[B2GP-PLYP-D3(BJ)//ωB97X-D3(BJ)] the gas-phase dissociative electron attachment e⁻ + ZnMe2(PH3) → ZnMe(PH3)⁻ (as loosely held pieces) + CH3 (remark: not checked against measurements): reaction threshold energy from thermochemistry at 0 K = 2.25 eV
[rev-vdW-DF2//r2SCAN+rVV10] fluorinated β-Ga₂O₃(010) with 11.6 F/nm², reaction Ga(CH3)* + 2 F* → Ga vacancy + GaF2(CH3)(g) at a top Ga atom (originally bonded to 3 F and 2 O), 1.37 nm² surface cell (remark: not checked against measurements; the surface is metastable, as it has a lower form): E_des(etch product) = 3.69 eV
[ωB97M-V//ωB97X-D3(BJ)] gas-phase dissociation SnMeBr → SnMe + Br (remark: not checked against measurements): D_0 = 3.36 eV
[r2SCAN+rVV10] initially bare Cu(110), after adsorbing 16.7 Br per nm², removal of one surface atom as CuBr2(g), 0.72 nm² cell (remark: not checked against measurements; a rebuilt layer, which a real surface needn't reach; an upper bound; r2SCAN+rVV10's magnetism here may be an artefact): removal energy at the easiest site found, with any ligands taken from the surface = 2.04 eV
[r2SCAN+rVV10] Si₀.₅Ge₀.₅(100)(2×1)-H with all dimer atoms singly H-terminated, reaction Si-H* + GaMe3 → Si-GaMe2* + CH4 (ligand exchange on a hydrogen-ended surface), 1.22 nm² surface cell (remark: not checked against measurements; one random arrangement of the alloy): activation energy from the adsorbed state = 1.05 eV, transition-state energy relative to the separated reactants = 0.57 eV, activation energy of the reverse reaction starting from the adsorbed products = 1.70 eV, overall energy barrier including desorption (largest rise from any state to a later one) = 1.05 eV
[HSE06-D3(BJ)//r2SCAN+rVV10] clean Si(001)-2×1, strained by +3.0% in its plane, with its top layer of P, reaction 2 P (top layer) → P2(g) + a dimer vacancy (desorption of a group V dimer) at the two atoms of one dimer (bare P and bare P), 2.51 nm² surface cell (remark: not checked against measurements; for the first to leave a perfect terrace; no saddle was found): forward activation energy = 5.33 eV
[r2SCAN on r2SCAN+rVV10 geometries] wurtzite ZnO with Be replacing Zn at the 180° domain wall on (213̄0), IDB* inversion domain boundary, kinks every 2½ unit cells, wall step by motion of these kinks, defect charge 0, 1 defect per 89 Å² of wall (remark: not checked against measurements): defect–domain-wall binding energy (positive = attractive) = 0.095 eV, magnitude of the defect energy difference between the two domains = 0.000 eV
[LAK on r2SCAN geometries] gallium zinc oxide (amorphous, 1 Ga per 1 Zn), O atom (bonded to 2 Ga and 1 Zn at 1.82 to 2.04 Å), melt-quench model no. 1, without defects (remark: such values missed their lab check; a learned potential made the glass): ¹⁷O QCC (C_Q) = 5.39 MHz
[LAK on r2SCAN geometries] amorphous In-Ga-Zn-O (In:Ga:Zn = 5:1:3), O atom (bonded to 2 In and 1 Ga at 1.80 to 2.19 Å), melt-quench model no. 1, without defects (remark: such values missed their lab check; a learned potential made the glass): ¹⁷O QCC (C_Q) = 3.86 MHz
[r2SCAN+rVV10] short-circuited TaC(111)/Al₀.₆₇Sc₀.₃₃N(0001)/TaC(111) capacitor with a wurtzite film and Ta-terminated electrodes, thickness: 8 cation planes, alloy ordering: zigzag chains of the minority cation, electrodes: B1 TaC strained to the film, model: abrupt, single-domain, interface: the one P points away from (remark: not checked against measurements): film–electrode spacing, measured from the outermost cations to the first electrode plane = 2.57 angstrom, electrode rumpling (first atomic layer) = 0.03 angstrom, QTAIM charge per unit area on the closer half of the electrode = 3.45 e/nm², ⟨q_Bader⟩ of the film's outermost N atoms = -2.12 e, largest outward offset of the film's N from its terminal cation layer = 0.51 angstrom
[PBE0-D3(BJ)] gas-phase reaction TiCl3(NMe2) → TiHCl3 + MeN=CH2 (remark: not checked against measurements): enthalpy change of the reaction at 298 K = 247.2 kJ/mol, ΔS of reaction at T = 298 K and p = 1 bar = 163 J/(mol K)
[r2SCAN+rVV10] wurtzite ZnO with Be on 50% of the cation sites, stress-free, one quasi-random Zn24Be24O48 cell, single domain (remark: functionals disagree widely): clamped-ion piezoelectric constant e33 = -0.62 C/m2, e33, ionic part = 1.32 C/m2
[r2SCAN+rVV10] amorphous SiO₂ at a free-OH density of 1.4 nm⁻², top Si atom (originally bonded to 4 O) carrying 2 CH3COO (the surface has 2 H on its O atoms), 1.45 nm² surface cell (remark: another bridge of the slab opens too; one patch of a glass that a learned potential made; the site is in a strained three-membered ring; the surface is metastable, as it has a lower form): atoms-in-molecules (AIM) Bader charge of Si = 3.34 e, overall QTAIM (Bader) charge of the ligands = -1.66 e, distance the Si atom is displaced outwards = -0.35 angstrom, shortest surface bond of the Si atom = 1.58 angstrom, number of remaining Si–surface bonds = 2
[RPBE//rev-vdW-DF2] CH3CCH adsorbed on Si/Ti-terminated C54-TiSi2(131) (axes a < b < c) (remark: the same calculation in rev-vdW-DF2 missed its lab check on binding energies): harmonic ΔG_ads at 200 °C, 10 Pa = -0.60 eV, harmonic ΔG_ads at 300 °C, 10 Pa = -0.32 eV, harmonic ΔG_ads at 400 °C, 10 Pa = -0.05 eV
[RPBE on rescaled r2SCAN geometries] AuAl2 [Fm-3m], F trapped at a vacancy of Al, F next to 1 Al, including the vacancy's formation, F taken from F2 gas, removed Al referred to the pure element (remark: not checked against measurements; it has a very soft mode at the vacancy, so its vibrations are rough): energy of solution corrected for zero-point vibrations using r2SCAN frequencies = -0.79 eV
[transition-state theory on HSE06-D3(BJ)//r2SCAN+rVV10] amorphous InGaZnO₄ with 6.9 OH/nm², reaction [C4H9S]* + Ru(tmm)(CO)3 → [C4H9S]Ru(tmm)(CO)2* + CO (Ru(tmm)(CO)3 = tricarbonyl(trimethylenemethane)ruthenium) at a full inhibitor layer of butanethiol (bound by BuSH + OH* → C4H9S* + H2O; 5.2 per nm²), 1.16 nm² slab cell, gas phase at 10 Pa (remark: not checked against measurements; a higher saddle may lie on the way; from a constrained structure, not a true saddle; one patch of a glass that a learned potential made; the slab has a lower form; with estimated vibrations): log10 of the net rate per site in s⁻¹ at 150 °C, for this reaction in the absence of competing ones = -33.3, log10 of the net rate per site in s⁻¹ at 250 °C, for this reaction in the absence of competing ones = -27.1, log10 of the net rate per site in s⁻¹ at 350 °C, for this reaction in the absence of competing ones = -22.8